At the r2SCAN+rVV10 level, isopropoxodimethylaluminium adsorbed on amorphous Si3N4 with surface densities of 4.3 NH2 and 4.3 NH per nm² (1.16 nm² cell) (remark: one patch of a glass that a learned potential made; the slab has a lower form) shows a d_min(Al_molecule–N_surface) of 2.02 angstrom, a d_min(O_molecule–H_surface) of 2.04 angstrom, a percentage elongation of the most stretched Al-O bond of the adsorbate of 4 % and a net Bader charge of the adsorbed molecule of 0.00 e.

According to r2SCAN on r2SCAN+rVV10 geometries, a surface Ni atom (bonded to 6 Al and 3 Ni, and to N of the adsorbate; 0.1 Å below the adsorbate-free surface's top heavy atom; one of 2 alike) beside intact adsorbed NO on clean NiAl(110) (coverage 1.08 per nm²) has a Bader charge on Ni in the ground state of -1.07 e and a Bader charge on Ni in the core-hole state, including the charge of the hole of -0.50 e.

According to optB88-vdW//r2SCAN+rVV10, the reaction HfCpCl3 → C5H4Cl3Hf* + H* (by C-H scission; HfCpCl3 = trichloro(cyclopentadienyl)hafnium) on clean molybdenum (110) surface (1.12 nm² cell) (remark: r2SCAN+rVV10 missed its lab check on barriers; a lower path may exist; other bonds change too; the adsorbed molecule has a nearly broken bond) has an activation energy from the adsorbed state of 0.50 eV.

According to transition-state theory on r2SCAN+rVV10, the reaction O-H* + HfCp2Me2 → O-Hf(C5H5)2Me* + CH4 (HfCp2Me2 = bis(cyclopentadienyl)dimethylhafnium) on amorphous TiO2 with 4.1 OH/nm² (1.46 nm² cell, gas at 10 Pa) (remark: this method missed its lab check on sticking probabilities; one patch of a glass that a learned potential made) has an Arrhenius activation energy Ea with the adsorbed state as initial state, T = 250 °C of 0.25 eV, a log10(ν / s⁻¹) of the reaction out of the adsorbed state at 250 °C of 11.8, a log10(k/s⁻¹) from the adsorbed state at 250 °C of 9.4, a log10 kr (reverse reaction, kr in s⁻¹) at 250 °C of -11.5 and a log10 of the probability of reaction per gas-surface collision at 250 °C of -0.1.

According to DFT (r2SCAN), a Ga atom (bonded to 4 O; 3.84 Å from the defect) at interstitial H (charge -1; as a hydroxyl; nearest metals In at 2.5 Å, In at 2.7 Å, In at 2.7 Å, In at 2.7 Å and In at 2.8 Å) in amorphous InGaO_x (In/Ga = 3/1) (remark: such values missed their lab check; a learned potential made the glass; it may ionize in a larger cell; metals trap two of the electrons, and in HSE06 such forms are almost never as stable as charge +1) has a gallium-71 quadrupolar coupling C_Q of 18.5 MHz and a η (EFG) of 0.71.

According to r2SCAN+rVV10, P on S's site in wurtzite CdS in P63mc has a Q_Bader(P), q = +3 of 0.33 e and a Q_Bader(P), q = -1 of -0.88 e.

According to DFT (r2SCAN), an O atom (bonded to 3 In and 1 Zn; 3.76 Å from the defect) at an O vacancy holding one H (charge -1; as H on metal; the missing O was bonded to 1 In, 1 Ga and 1 Zn; nearest metals Ga at 1.8 Å, Zn at 2.1 Å, In at 2.3 Å, Zn at 2.9 Å and Zn at 3.2 Å) in low-density non-crystalline InGaZnO4 (mass density 5.24 g/cm³) (remark: not checked against measurements; a learned potential made the glass; it may ionize in a larger cell; metals trap two of the electrons, and in HSE06 such forms are almost never as stable as charge +1; without the cell's charged background, about 0.2 eV higher per unit of positive charge; with the core hole its sign may differ) has an O 1s BE shift (initial state only) vs. mean O BE of the defect-free film of -0.06 eV and an initial-state ΔBE(O 1s) vs. the same atom without the defect of 0.14 eV.

At the HSE06 on r2SCAN geometries level, a Ga atom (bonded to 4 O; 3.27 Å from the defect) at interstitial H (charge -1; as H on metal; nearest metals Zn at 1.6 Å, Zn at 1.8 Å, Ga at 2.8 Å, Ga at 2.9 Å and Ga at 3.1 Å) in amorphous GaZnO_x (Ga/Zn = 1/2) (remark: such values missed their lab check; a learned potential made the glass; usually not the lowest form at this charge) shows a gallium-71 quadrupolar coupling C_Q of 7.1 MHz.

At the a mean-field microkinetic model on r2SCAN+rVV10//rev-vdW-DF2 (worse than guessing on published processes) level, thermal atomic layer deposition of MoSi2 from Mo(PF3)6 followed by Si3H8 on the Si-terminated (112) surface of tetragonal MoSi2 (doses: 10 Pa for 2 s then 100 Pa for 10 s, with 5 s purges) (remark: this model missed its lab check; saturation is unsure, as dense layers rebuild the surface; no growth of MoSi2; that may be false, as this functional puts deposition too far uphill) shows a net Mo growth per cycle at 100 °C of 0.00 atoms/nm², a net Si growth per cycle at 100 °C of 0.00 atoms/nm², a net Mo growth per cycle at 200 °C of 0.00 atoms/nm², a net Si growth per cycle at 200 °C of 0.00 atoms/nm², a net Mo growth per cycle at 400 °C of 0.00 atoms/nm² and a net Si growth per cycle at 400 °C of 0.00 atoms/nm².

According to hybrid DFT (HSE06), a Ge vacancy near the interface of pseudomorphic Si0.75Ge0.25 on Si(001) (7.6 Å into the Si0.75Ge0.25 from interface 1, at a site bonded to 2 Ge + 2 Si, Fermi level at the VBM of Si0.75Ge0.25, against Ge) (remark: one site in one model; not checked against measurements) has a defect formation energy in charge state +2 of 3.82 eV, a defect formation energy in charge state +1 of 3.64 eV, a defect formation energy in charge state 0 of 3.53 eV and a defect formation energy in charge state -1 of 4.00 eV.

At the binary-encounter-Bethe (BEB) theory on Hartree-Fock orbitals with an ωB97M-V threshold level, gaseous TiF2(NMe2)2 (name: bis(dimethylamido)difluorotitanium) (remark: not checked against measurements; Hartree-Fock's electronic state may differ from DFT's) shows an ionization rate constant Kiz for Maxwellian electrons at Te = 2 eV of 4.1e-16 m³/s, an ionization rate constant Kiz for Maxwellian electrons at Te = 3 eV of 3e-15 m³/s, an ionization rate constant Kiz for Maxwellian electrons at Te = 5 eV of 2e-14 m³/s and an ionization rate constant Kiz for Maxwellian electrons at Te = 10 eV of 1.1e-13 m³/s.

According to hybrid DFT (HSE06), the V_{Si}–As_{Si} complex in 4H-silicon carbide (4H polytype, charge -2, spin 1/2, on the quasi-cubic site of Si and the quasi-cubic site of Si, about C1 symmetry, nucleus: C with 3 Si at 1.83 to 1.84 Å, with the most spin) has an A_iso(¹³C) of 115 MHz, an axial component b of the carbon-13 hyperfine tensor (A∥ = a + 2b) of 58.9 MHz, a Voronoi atomic spin population ρ of 0.677 electrons, a net s-electron spin within the atom's projector augmented-wave sphere of 0.027 electrons and an integrated p spin density inside the atomic PAW sphere of 0.335 electrons.

According to r2SCAN+rVV10 with HSE06 band edges, an O_{i} center in cristobalite-like germanium diselenide in I-42d, tetragonal (with the pure elements as reservoirs) (remark: a lower state may be missing; the guest may have taken a host atom's site; not checked against measurements) has a defect formation enthalpy with the Fermi energy at midgap of -0.80 eV and a most stable charge state with the Fermi level at midgap of 0.00 e.

At the r2SCAN with spin–orbit coupling level, full-Heusler Ni2HfSn (r2SCAN structure) shows an areal ballistic conductance for transport normal to the (001) plane of 0.529 ×10¹⁵ S/m², an areal ballistic conductance for transport normal to the (110) plane of 0.544 ×10¹⁵ S/m² and an areal ballistic conductance for transport normal to the (111) plane of 0.571 ×10¹⁵ S/m².

According to ωB97M-V with measured sublimation enthalpies and rev-vdW-DF2's formation energy of the solid, the reaction CoH(PF3)4(g) + SiH3N(CH3)2(g) → CoSi(s) + 4 PF3(g) + CH3NCH2(g) + 5/2 H2(g) (remark: this method missed its lab check) has a ΔH(298 K) of reaction of 0.86 eV.

At the hybrid DFT (HSE06) level, Zn on Al's site in alpha-Al2O3 in R-3c (with the pure elements as reservoirs) (remark: a lower state may be missing; not checked against measurements) shows a defect formation enthalpy with the Fermi energy at midgap of 3.96 eV, a most stable charge state with the Fermi level at midgap of -1 e, a charge-state +1 formation energy (EF at the VB maximum) of 6.40 eV, a charge-state 0 formation energy (EF at the VB maximum) of 7.00 eV and a charge-state -1 formation energy (EF at the VB maximum) of 8.01 eV.

According to rev-vdW-DF2, SiBrI adsorbed on the Si-terminated NbSi2(10-12) surface (remark: some starts fell apart, so it may be short-lived) has a net charge of the adsorbed species by Bader analysis of -0.31 e, a ΔΦ (after minus before adsorption) at one adsorbate per 1.53 nm² of -0.10 eV and an ω_max of the adsorbate (harmonic) of 440 cm⁻¹.

At the rev-vdW-DF2 level, an adlayer of CH3 on Ru(10-15) (1.35 nm² cell) shows a φ (coverage 10.3 nm⁻²) of 4.19 eV, an average QTAIM (Bader) charge per adsorbate at 10.3 nm⁻² of -0.28 e, a φ (coverage 11.1 nm⁻²) of 4.50 eV and an average QTAIM (Bader) charge per adsorbate at 11.1 nm⁻² of -0.26 e.

At the DFT (r2SCAN) level, Ir-for-Ta substitution in amorphous Ta2N (mean over sites) (remark: not checked against measurements; a learned potential made the glass) shows an energy of substitution with Ir and Ta chemical potentials taken from the bulk elements of 1.33 eV.

According to PBE0-D3(BJ)//ωB97X-D3(BJ), the gas-phase ion-pair formation e⁻ + MoO2Cl2(OH2) → MoOCl2(OH2)⁺ + O⁻ + e⁻ (remark: not checked against measurements) has a thermodynamic threshold (T = 0 K) of 11.99 eV.

According to a collision-limit estimate on ωB97M(2)//PBE0-D3(BJ), the gas-phase reaction AuMe(SMe2) → AuMe + Me2S (remark: not checked against measurements) has a log10 of an upper bound on the high-pressure rate constant in s⁻¹ at 200 °C of 1.8, a log10 of an upper bound on the high-pressure rate constant in s⁻¹ at 300 °C of 4.4 and a log10 of an upper bound on the high-pressure rate constant in s⁻¹ at 400 °C of 6.3.

At the hybrid DFT (HSE06) level, the V_{O}–F_{O} complex in baddeleyite-type hafnium oxide (charge 0, spin 1/2, on the O site with 4 Hf at a mean 2.20 Å and the O site with 3 Hf at a mean 2.08 Å, about C1 symmetry, nucleus: Hf with 7 O at 2.04 to 2.27 Å, 3.57 Å from the atom with the most spin) shows a Voronoi atomic spin population ρ of 0.007 electrons and a d-orbital spin population in the atom's PAW sphere of 0.007 electrons.

According to hybrid DFT (HSE06), a Cu_{Si} center in α-quartz silica in P3_221, trigonal (charge 0, spin 3/2, about C2 symmetry, nucleus: O with 2 Si at 1.61 Å, 4.25 Å from the atom with the most spin, mean of 2 alike) has a ¹⁷O A-tensor eigenvalue of smallest magnitude of -1.91 MHz, a ¹⁷O principal hyperfine coupling constant (middle by magnitude) of -2.03 MHz, a largest-magnitude principal value of the ¹⁷O hyperfine tensor of -4.96 MHz and a core-polarisation term of the isotropic ¹⁷O HFCC of 0.74 MHz.

According to r2SCAN+rVV10//rev-vdW-DF2, Ti(N(CH3)2)2 adsorbed on N/Ti-terminated TiN(100) (remark: the same calculation in rev-vdW-DF2 missed its lab check) has a formation energy referenced to solid Ti and gas-phase CH4, NH3 and H2 of 1.90 eV.